Calculated properties

ordered Mg0.5Zn0.5Te [Pmc21] by r2SCAN+rVV10 and r2SCAN → hole polaron mass 0.94 m_e
Y3MgAu2 [P4/mmm] by DFT-r2SCAN → quadrupole coupling size (Au) 76.4 MHz, highest NQR line (Au) 38.2 MHz
AuPdRhHf [Pmmm] by DFT-r2SCAN → quadrupole coupling size (Au) 127 MHz, highest NQR line (Au) 72.5 MHz
IrZrBa2O6 [Fm-3m] by DFT-r2SCAN → Curie temperature 230 K, spin wave stiffness 600 meV Å², exchange stiffness 1.7 pJ/m
CoMnB2 [Amm2] by r2SCAN+SOC → orbital moments (spins along a, Mn) 0.009 μB, orbital moments (spins along c, Mn) 0.010 μB
IrNiFe14 [Cmmm] by DFT-r2SCAN → quadrupole coupling size (Ir) 269 MHz, highest NQR line (Ir) 135 MHz
MgHfIrIn [P4mm] by DFT-r2SCAN → energy of formation -0.54 eV per atom
Al2BaSb2O7 [R32], silicon on the aluminum site (SiAl), growth conditions giving the lowest defect formation energy by r2SCAN with HSE06 band edges → formation energy with Fermi level in mid gap 0.14 eV
Ca2EuSbO6 [Pc] by DFT-r2SCAN → electrons per atom (filled shells, Sb 5p) 1.0, band centre from the valence band top (filled shells, Sb 5p) -4.08 eV, electrons per atom (filled shells, O 2p) 5.1, band centre from the valence band top (filled shells, O 2p) -1.80 eV
orthorhombic WO3 [Pbcn], tungsten-site vacancy (VW) by r2SCAN with HSE06 band edges (remark: further charges may be stable) → zero phonon line (hole capture at charge +1) 1.50 eV
Ir(111) on AlPO4(10−12) (berlinite structure) by r2SCAN+rVV10 (remark: this method failed a lab check: a work of adhesion's change between two substrates) → work of separation 0.86 J/m², work of adhesion (at most twice the metal's surface energy) 0.86 J/m², contact angle 136 degrees
1T-ZrSe2 [P-3m1], cell and ions relaxed in r2SCAN+rVV10 by G0W0 and the Wannier-Mott model, for the lowest exciton, which may be dark or indirect (remark: estimated for the indirect exciton, with the direct one at 1.98 eV, and with the binding by the Wannier–Mott model) → calculated optical gap 1.17 eV [measured: band gap = 1.2 eV]
PtCo2 [I4/mmm] by DFT-r2SCAN → field gradient Vzz (Pt) 11.2 ×10²¹ V/m², field gradient's asymmetry (Pt) 0.00
PdIrV2 [P4/mmm] by r2SCAN+SOC → magnetic anisotropy constant 0.99 MJ/m³, magnetic anisotropy energy 0.17 meV per magnetic atom
Sr3TeS2 [Immm], tellurium interstitial (Te_i), growth conditions giving the lowest defect formation energy by r2SCAN+rVV10 with HSE06 band edges → formation energy with Fermi level in mid gap 2.24 eV
Fe57Ga12Zr12B19 glass by DFT-r2SCAN (remark: a learned potential made the glass; the density missed its lab check) → mean coordination by solid-angle shells 11.625, mean bond length by solid-angle shells 2.57 Å